We ran LC-ωPBE-D3(BJ)/SMD//B3LYP-D4 on the aqueous Ga(NH$_2$)$_2$(NH$_3$)-NHGa(NH$_2$)$_2$(NH$_3$) + HF + H$_3$O⁺ reaction (Ga–N cleavage, GaN cluster model) (explicit solvation by 3 extra waters, 1 molar etchant in preassociated form, bond from metal to entering group formed first) (remark: this method missed its lab check; the metal has fewer neighbors than in many solids, so may react far more easily than its film; the metal may hold too few waters; ωB97M-V's barriers on metals are below measured ones; forms with a further bridge, which can be much lower, were left out) and found that its Gibbs energy of activation at 25 °C taken as the largest increase from the reactants or any preceding minimum is 68.2 kJ mol⁻¹ and its log10 of the per-bond transition state theory rate in s⁻¹ at 25 °C with 1 M preformed etchant complex is 0.8.
We ran r2SCAN-D4/SMD//B3LYP-D4 on HF$_2$⁻-mediated Si–N bond breaking in the Si(NHSiH$_3$)(OH)$_2$-NHSiH$_3$ cluster model of silicon nitride in water (extra explicit H2O: 3, etchant: 1 M, path: second alternative to the lowest found, mechanism: associative) (remark: this method missed its lab check; ωB97M-V's Si-N barriers are far below those from measured etch rates) and found that its Gibbs energy of activation at 25 °C taken as the largest increase from the reactants or any preceding minimum is 45.4 kJ mol⁻¹.
When the aqueous Y(OH)$_2$(H$_2$O)-OY(OH)$_2$(H$_2$O) + HF + H$_3$O⁺ reaction (Y–O cleavage, Y$_2$O$_3$ cluster model) (etchant conc. 1 M, its parts pre-associated, 3 added explicit waters, alternate to the lowest path located, metal takes up the entering group first) is calculated with r2SCAN-D4/SMD//B3LYP-D4 (remark: this method missed its lab check; the metal has fewer neighbors than in many solids, so may react far more easily than its film; the metal may hold too few waters; ωB97M-V's barriers on metals are below measured ones; forms with a further bridge, which can be much lower, were left out), the Gibbs energy of activation at 25 °C taken as the largest increase from the reactants or any preceding minimum is 36.9 kJ mol⁻¹.
When the aqueous cleavage of the Si-O bond of Si(C(CH3)3)(CH3)2-OSiH3 (a cluster model of a silylated oxide or low-k film) by water (adduct-free direct route in pure H₂O, 3 explicit waters in addition to the reactants) is calculated with PBE0-D3(BJ)/SMD//B3LYP-D4 (remark: this method missed its lab check), the Gibbs energy of activation at 25 °C taken as the largest increase from the reactants or any preceding minimum is 159.4 kJ mol⁻¹ and the log10 k (Eyring, per bond, k in s⁻¹, 25 °C, pure water) is -15.1.
When the aqueous cleavage of the Si-C bond of SiF3-CH=CH2 (a cluster model of a low-k film, as made or after a plasma) by acid hydrolysis with H3O⁺ (3 further explicit waters, etchant at 1 mol/L, an alternative to the lowest path found, associative path) is calculated with ωB97M-V/C-PCM//B3LYP-D4 (remark: this method missed its lab check; probably too high, as the hydronium must stay beside the bond), the Gibbs energy of activation at 25 °C taken as the largest increase from the reactants or any preceding minimum is 164.0 kJ mol⁻¹.
We ran ωB97M-V/C-PCM//B3LYP-D4 on the Al-P bond-breaking step in wet etching of AlP (modeled by the AlCl2(H2O)-PH2 cluster) by liquid water (model with 3 extra explicit waters, bond hydrolysis in pure water) (remark: this method missed its lab check; the metal has fewer neighbors than in many solids, so may react far more easily than its film; the metal may hold too few waters; ωB97M-V's barriers on metals are below measured ones) and found that its Gibbs energy of activation at 25 °C taken as the largest increase from the reactants or any preceding minimum is 37.3 kJ mol⁻¹ and its log10 k (Eyring, per bond, k in s⁻¹, 25 °C, pure water) is 6.3.
We ran ωB97M-V/C-PCM//B3LYP-D4 on the SiF$_3$-C$_2$H$_5$ cluster (modelling a low-k film, as deposited or after a plasma) undergoing Si-C bond cleavage by F⁻ in water (associative pathway, 3 additional explicit waters, etchant concentration 1 mol/L) (remark: this method missed its lab check) and found that its overall free-energy barrier ΔG‡ (25 °C, largest climb from the reactants or any earlier minimum, even an off-pathway one) is 124.4 kJ mol⁻¹ and its per-bond log10 TST rate (rate in s⁻¹) for 1 M etchant at T = 25 °C is -9.0.
We ran DLPNO-CCSD(T)/CBS//B3LYP-D4 plus ωB97M-V/SMD solvation on the breaking of the Si-O bond by H2O attack on Si(CH$_3$)$_2$F-OSiH$_3$ (a molecular model of low-k organosilicate) in aqueous media (associative mechanism in pure water, 3 extra explicit H2O, alternative to the lowest-energy path found) (remark: this method missed its lab check) and found that its Gibbs energy of activation at 25 °C taken as the largest increase from the reactants or any preceding minimum is 121.1 kJ mol⁻¹.
We ran ωB97M-V/SMD//B3LYP-D4 on the aqueous reaction in which HO$_2$⁻, keeping its O-O bond, cleaves the Ta-N bond of TaO(OH)$_2$-NHTaO(OH)$_2$, modelling the oxidized surface of a nitride of Ta (with 3 extra explicit water molecules and 1 M etchant, route where the new group first attaches to the metal) (remark: this method missed its lab check; the metal has fewer neighbors than in many solids, so may react far more easily than its film; the metal may hold too few waters; ωB97M-V's barriers on metals are below measured ones; forms with a further bridge, which can be much lower, were left out) and found that its Gibbs energy of activation at 25 °C taken as the largest increase from the reactants or any preceding minimum is 64.7 kJ mol⁻¹ and its per-bond log10 TST rate (rate in s⁻¹) for 1 M etchant at T = 25 °C is 1.5.
We ran PBE0-D3(BJ)/SMD//B3LYP-D4 on the aqueous cleavage of the Sn-O bond of Sn(OH)3-OIn(OH)2(H2O) (a cluster model of an oxide of In, Ga, Zn or Sn, such as IGZO or ITO) by H3PO4 (3 further explicit waters, etchant at 1 mol/L, an alternative to the lowest path found, a path on which the metal first binds the new group) (remark: this method missed its lab check; the metal has fewer neighbors than in many solids, so may react far more easily than its film; the metal may hold too few waters; ωB97M-V's barriers on metals are below measured ones; forms with a further bridge, which can be much lower, were left out) and found that its Gibbs energy of activation at 25 °C taken as the largest increase from the reactants or any preceding minimum is 60.4 kJ mol⁻¹.
We ran ωB97M-V/SMD//B3LYP-D4 on the aqueous cleavage of the Si-O bond of SiF3-OSiH3 (a cluster model of SiO2) by water (6 further explicit waters, in pure water, an alternative to the lowest path found, associative path) (remark: this method missed its lab check; rough, as a constrained structure stands in for a saddle) and found that its Gibbs energy of activation at 25 °C taken as the largest increase from the reactants or any preceding minimum is 31.7 kJ mol⁻¹.
When the aqueous cleavage of the Hf-O bond of Hf(OH)3-OHf(OH)3 (a cluster model of HfO2) by F⁻ (2 further explicit waters, etchant at 1 mol/L, an alternative to the lowest path found, a path on which the metal first binds the new group) is calculated with ωB97M-V/C-PCM//B3LYP-D4 (remark: this method missed its lab check; the metal has fewer neighbors than in many solids, so may react far more easily than its film; the metal may hold too few waters; ωB97M-V's barriers on metals are below measured ones; forms with a further bridge, which can be much lower, were left out), the Gibbs energy of activation at 25 °C taken as the largest increase from the reactants or any preceding minimum is 64.3 kJ mol⁻¹.